Simulation summary

Cl6 Mn1 Sn2 (space group P4$_2$/mnm) by r2SCAN+U+rVV10 → conduction-band density-of-states effective mass 2.0 m_0, conduction band effective density of states N$_c$ at 300 K 7.1e+19 per cm³, separation between the lowest conduction band and the next one of the same spin 0.01 eV, hole effective mass m$_p$* 1.9 m_0, m*$_{DOS}$,h 2.2 m_0, N$_v$ at 300 K 8.2e+19 per cm³
Na5 S5 U1 (space group C2/m) by r2SCAN → conduction-band density-of-states effective mass 8.9 m_0, conduction band effective density of states N$_c$ at 300 K 6.7e+20 per cm³, separation between the lowest conduction band and the next one of the same spin 0.05 eV, m*$_{DOS}$,h 27 m_0, N$_v$ at 300 K 3.5e+21 per cm³, separation of the two highest valence bands in the VBM spin channel 0.37 eV
MgSiF$_6$·6H$_2$O (space group P2$_1$/c) by r2SCAN+rVV10 → conduction-band density-of-states effective mass 0.57 m_0, conduction band effective density of states N$_c$ at 300 K 1.1e+19 per cm³, splitting between the lowest and second-lowest conduction bands 1.59 eV, hole effective mass m$_p$* 18 m_0, m*$_{DOS}$,h 17 m_0, N$_v$ at 300 K 1.7e+21 per cm³
Cs1 Hg1 Np1 S3 (space group Cmcm) by r2SCAN+rVV10 → conduction-band density-of-states effective mass 0.30 m_0, conduction band effective density of states N$_c$ at 300 K 4.1e+18 per cm³, separation between the lowest conduction band and the next one of the same spin 0.72 eV, energy separation to the opposite-spin conduction band minimum 0.02 eV, hole effective mass m$_p$* 1.2 m_0, m*$_{DOS}$,h 2.6 m_0